DFT results

SiH2(NHtBu)2 adsorbed on fluorinated rutile SnO2(110), with 4.7 terminal F and 4.7 bridging F per nm², coverage 0.58 per nm², intact | r2SCAN+rVV10 (remark: the gap nearly closes, so it's sensitive to the cell and method; at best metastable, as a reacted form is lower in r2SCAN+rVV10) | non-local van der Waals contribution to the adsorption energy -0.52 eV